## (11-20) GaScMgO4 surface [R3m, no. 160], 6.6 Å film
r2SCAN results
surface energy σ: 1.36 J/m^2

## (110) SnHfO4 surface [I41md, no. 109], 9.6 Å film
PBEsol results
calculated Eg: 2.35 eV

## ordered Sc0.6Al0.4N [Immm, no. 71], substitutional C impurity at the N site (CN) (next to 4 Al and 2 Sc), 10% C
PBEsol results
length of lattice vector a: 3.056 Å
unit-cell edge length b: 4.405 Å
lattice parameter c: 15.19 Å
doped-site bond distance d_avg, averaged over the 6 nearest neighbours: 2.150 Å
change in cell volume per atom: 1.334 %

## Hf3ZrAl4N8 [P-3m1]
PBE results
theoretical density: 8.404 g cm⁻³
mean distance to the closest neighbouring atom: 2.136 Å
length of lattice vector a: 6.004 Å
lattice parameter c: 5.360 Å
average distance d_avg from Zr to the 6 nearest atoms: 2.318 Å
average distance d_avg from Hf to the 6 nearest atoms: 2.287 Å

## CoNi3Si8 [Cmmm], As substituting for Si (next to 2 Co, 2 Ni and 6 Si), 1 in 16
PBEsol results
length of lattice vector a: 7.620 Å
unit-cell edge length b: 10.77 Å
lattice parameter c: 3.812 Å
doped-site bond distance d_avg, averaged over the 10 nearest neighbours: 2.580 Å
change in cell volume per atom: 1.889 %

## AlGaO3 [R3c, no. 161], substitutional Cd impurity at the Ga site (CdGa), 1 in 8
PBEsol results
substitution energy E_sub: 4.46 eV

## CoNiGeSi [P21/m], (010) surface, 4.9 Å film
PBE results
electronic DOS in a window of about ±0.2 eV centered on the Fermi energy: 0.621 states/eV per atom

## (010) ordered Hf0.5Zr0.5O2 surface [Pmmn, no. 59], 3.6 Å film
PET-MAD-S 1.6 (machine-learned potential) results
surface energy σ: 1.10 J/m^2

## IrSe2 (iridium diselenide) [C2/m, no. 12]
r2SCAN results
ΔHf: -0.40 eV/atom

## ordered Hf0.5Zr0.5S0.5Se1.5 [P3m1, no. 156], neutral Zr on the Se site (ZrSe) (site 2 of 3), 24-atom cell, from the pure elements
PBE+D3(BJ) results
defect formation energy: 2.75 eV

## Janus SnSSe
LDA results
atomic volume: 23.0 Å³ per atom

## Ga2Y [P6/mmm, no. 191], neutral vacancy on the Ga sublattice (VGa), 24-atom cell, Y-rich
PBEsol results
defect formation energy: 0.64 eV